Computed values

Task: estimate the r2SCAN+rVV10 result for a (001)-oriented indium(I) chloride surface [P4/nmm].
Answer: surface energy 0.20 J/m²

Q: What does DFT (r2SCAN) give for the (110) surface of LuYPd2 [Fm-3m]?
A: The surface energy is 1.14 J/m².

Q: What does r2SCAN+rVV10 give for the (001) surface of GaZrS [P4/nmm]?
A: The surface energy is 0.71 J/m².

Q: What does DFT (r2SCAN) give for a (110)-oriented Al12 W1 surface [Im3̄] (another cut)?
A: The surface energy is 1.32 J/m².

Task: estimate the r2SCAN+rVV10 result for a (111)-oriented Au1 Mg1 Sb1 surface [P4/nmm].
Answer: surface energy 0.62 J/m²

Task: estimate the r2SCAN+rVV10 result for a (100)-oriented Au1 Pb1 Y1 surface [F4̄3m].
Answer: surface energy 1.28 J/m²

Q: What does DFT (r2SCAN) give for the (210) surface of La2MgGe2 [P4/mbm]?
A: The surface energy is 1.13 J/m².

Q: What does r2SCAN+rVV10 give for a (001)-oriented As2 K1 Rh2 surface [I4/mmm]?
A: The surface energy is 0.49 J/m².

Q: What does DFT (r2SCAN) give for the (21-31) surface of MgMo6S8 [R-3] (remark: perhaps lowered by a distortion)?
A: The surface energy is 0.47 J/m².

Task: estimate the DFT (r2SCAN) result for a (103)-oriented P2 Ru2 Th1 surface [I4/mmm].
Answer: surface energy 1.21 J/m²

Q: What does r2SCAN+rVV10 give for a (111)-oriented Tc2 W1 Zr1 surface [Fm3̄m]?
A: The surface energy is 3.37 J/m².

Q: What does r2SCAN+rVV10 give for a (100)-oriented B1 Ba3 Bi1 O3 surface [P4̄2₁m]?
A: The surface energy is 0.61 J/m².

Task: estimate the DFT (r2SCAN) result for a (110)-oriented F1 O1 Pb1 surface [P4̄m2] (remark: perhaps lowered by a distortion).
Answer: surface energy 0.20 J/m²

Q: What does r2SCAN+rVV10 give for a (101)-oriented O6 Re1 Ta1 surface [C2] (remark: may be polar)?
A: The surface energy is 1.23 J/m².

Task: estimate the DFT (r2SCAN) result for a (0001)-oriented rhodium(III) oxide surface [R3̄c].
Answer: surface energy 1.60 J/m²

Q: What does r2SCAN+rVV10 give for a (100)-oriented Ba2 O10 Pb2 Ti3 surface [Fmm2]?
A: The surface energy is 0.38 J/m².

Task: estimate the DFT (PBE) result for the (221) surface of L12 TiIr3 [Pm-3m].
Answer: surface energy 2.74 J/m²

Q: What does DFT (PBE) give for a (001)-oriented B4 Ir4 K1 Li1 surface [P4/mmm]?
A: The surface energy is 0.40 J/m².

Task: estimate the r2SCAN+rVV10 result for a (101̄)-oriented Ba1 S1 Se1 surface [Cc].
Answer: surface energy 0.35 J/m²

Q: What does r2SCAN+rVV10 give for a (102)-oriented Ac1 Ca1 I3 Te1 surface [P2₁/m]?
A: The surface energy is 0.20 J/m².

Task: estimate the r2SCAN+rVV10 result for a (101̄1)-oriented Cu1 Si1 Sr1 surface [P6₃/mmc].
Answer: surface energy 1.16 J/m²

Task: estimate the DFT (PBE) result for a (221)-oriented Sc1 Zr3 surface [Pm3̄m].
Answer: surface energy 1.51 J/m²

Task: estimate the DFT (r2SCAN) result for a (0001)-oriented Al1 B4 Ti1 surface [P6/mmm] (another cut).
Answer: surface energy 1.97 J/m²

Task: estimate the DFT (r2SCAN) result for a (010)-oriented Au1 Mg2 surface [Pnma].
Answer: surface energy 1.01 J/m²

Q: What does r2SCAN+rVV10 give for the (111) surface of La3YSb2 [P-4m2]?
A: The surface energy is 0.89 J/m².

Q: What does r2SCAN+rVV10 give for the (110) surface of half-Heusler MgPtSb [F-43m]?
A: The surface energy is 1.17 J/m².

Q: What does DFT (r2SCAN) give for a (0001)-oriented Au1 Ba4 Pt3 surface [P3̄m1]?
A: The surface energy is 0.62 J/m².

Q: What does DFT (r2SCAN) give for a (311)-oriented spinel lithium molybdate surface (remark: may be polar)?
A: The surface energy is 0.65 J/m².

Task: estimate the r2SCAN+rVV10 result for a (331)-oriented antifluorite dirhodium phosphide surface.
Answer: surface energy 2.22 J/m²

Q: What does r2SCAN+rVV10 give for a (120)-oriented LuAP surface [Pnma]?
A: The surface energy is 2.18 J/m².

Task: estimate the r2SCAN+rVV10 result for a (110)-oriented Ge1 La1 Te1 surface [I4/mmm].
Answer: surface energy 0.19 J/m²

Task: estimate the DFT (r2SCAN) result for a (101̄0)-oriented In1 La1 Ni1 surface [P6̄2m] (no spin).
Answer: surface energy 1.15 J/m²